Simulation summary

bare Ru(0001), reaction Si(NCO)4 → Si(NCO)3* + NCO*, 1.01 nm² cell by RPBE//r2SCAN+rVV10 (remark: r2SCAN+rVV10 missed its lab check on barriers; a lower path may exist) => E_a from the adsorbed state 1.01 eV, apparent barrier (transition state vs. separated reactants) 1.19 eV
bare W(110) slab, MoCl5 adsorbed on a full inhibitor layer of butylsilane (bound by SiH3(nBu) → SiC4H11* + ½ H2; 4.7 per nm²), A = 1.48 nm² per cell by r2SCAN+rVV10 (remark: the adsorbed precursor is ionized, so this holds only at about one per cell) => minimum Cl(molecule)–H(inhibitor) distance 2.79 Å, vertical distance of the precursor's Mo above the undisturbed layer's highest heavy atom 2.0 Å, net molecular charge in the adsorbed state (Bader partitioning) -0.58 e
amorphous HfO2 with 6.7 OH per nm², reaction O-[C4H12NSi]* + HfI4 → O-HfI3* + [C4H12NSi]I at a full inhibitor layer of bis(dimethylamino)dimethylsilane (bound by SiMe2(NMe2)2 + H* → SiC4H12N* + C2H7N; 1.7 per nm²), less one molecule per cell,, 1.19 nm² cell, gas at 10 Pa by transition-state theory on rev-vdW-DF2//r2SCAN+rVV10 (remark: not checked against measurements; one patch of a glass that a learned potential made; with estimated vibrations) => log10 of the site-normalized net reaction rate in s⁻¹ at 150 °C, with competing channels neglected -5.8, log10 of the site-normalized net reaction rate in s⁻¹ at 250 °C, with competing channels neglected -5.1, log10 of the site-normalized net reaction rate in s⁻¹ at 350 °C, with competing channels neglected -4.6
bare Cu(110) slab, bis(ethylcyclopentadienyl)ruthenium adsorbed on a full inhibitor layer of (dimethylamino)trimethylsilane (bound by SiMe3(NMe2) → SiC5H14N* + ½ H2; 1.9 per nm²), less one molecule per cell,, A = 1.08 nm² per cell by transition-state theory on r2SCAN+rVV10 (remark: not checked against measurements; with estimated vibrations) => Arrhenius E_a for molecular desorption at 250 °C 1.50 eV, log10 of the pre-exponential for desorption of the adsorbed molecule without reaction, in s⁻¹, at 250 °C 17.7, 150 °C rate constant for desorption as the intact molecule, as log10(k/s⁻¹) -0.2, 250 °C rate constant for desorption as the intact molecule, as log10(k/s⁻¹) 3.2, 350 °C rate constant for desorption as the intact molecule, as log10(k/s⁻¹) 5.5
pristine TiN(100), reaction Mo(CO)6 → Mo(CO)5* + CO* at a full inhibitor layer of pivalic acid (bound by tBuCOOH → C5H9O2* + ½ H2; 3.9 per nm²), lateral cell area 1.78 nm², under 10 Pa of gas by transition-state theory on rev-vdW-DF2//r2SCAN+rVV10 (remark: not checked against measurements; from a constrained structure, not a true saddle; its electronic state is in doubt; the reference layer relaxed to a lower form; with estimated vibrations) => log k (base 10, k in s⁻¹) for the surface reaction from the adsorbed state at 250 °C -48.5
dried a-SiO2 with strained, exposed Si sites and 1.4 free OH/nm², reaction Mo(PhEt)2 → Mo(PhEt)* + PhEt (with further changes of bonds; Mo(PhEt)2 = bis(ethylbenzene)molybdenum), lateral cell area 1.45 nm², under 10 Pa of gas by transition-state theory on optB88-vdW//r2SCAN+rVV10 (remark: r2SCAN+rVV10 missed its lab check on sticking probabilities; a lower path may exist; a spin crossing wasn't calculated; one patch of a glass that a learned potential made; other bonds change too; the path was followed in a higher electronic state; the saddle may be that of another motion; the slab has a lower form) => log10 of the site-normalized net reaction rate in s⁻¹ at 150 °C, with competing channels neglected 0.7, log10 of the site-normalized net reaction rate in s⁻¹ at 250 °C, with competing channels neglected 0.4, log10 of the site-normalized net reaction rate in s⁻¹ at 350 °C, with competing channels neglected 0.2, log10 of the site-normalized net reaction rate in s⁻¹ at 450 °C, with competing channels neglected 0.0